DFT results

With r²SCAN, we obtain for Sr2HfSbO6 [P21/c] an average nearest-neighbor distance at the 6-coordinate Sb site of 2.131 Å.